Simulation summary

a 4-atom Ru cluster on monolayer WSe2 (unreacted with the surface) was studied in rev-vdW-DF2 (remark: the same calculation in r2SCAN+rVV10 missed its lab check), where its energy of the heaped or upright form less the flat-lying form equals -0.69 eV. Within rev-vdW-DF2, the band of the torsion of OH bonded to Si (2 modes per cell) at the reacting site before the step O-H* + O-MoCl4* → (O)2MoCl3* + HCl (earlier: MoCl5 binds at O-H and loses Cl as HCl) on amorphous SiO2 with 4.1 OH per nm² (1.5 nm² cell) (remark: not checked against measurements; one small patch, and a learned potential made the glass) is found to have a per-cell infrared absorption intensity for light polarized normal to the surface of 9.7 km/mol.